Computed values

crystal & space group & system & theory & remark & photoluminescence linewidth at 0 K for recombination of a conduction-band electron with the defect in charge state +2 [eV] \\
\hline
monoclinic HfO2 & P21/c & N on O's site next to a vacancy of O, on the O site with 3 Hf neighbours at a mean 2.08 Å and the O site with 3 Hf neighbours at a mean 2.08 Å, net spin 1 μB at charge +2 and 0 μB at charge +1, in a metastable form at charge +1 & HISS & one charge is never the lowest (negative U); such values missed their lab check & 0.54 \\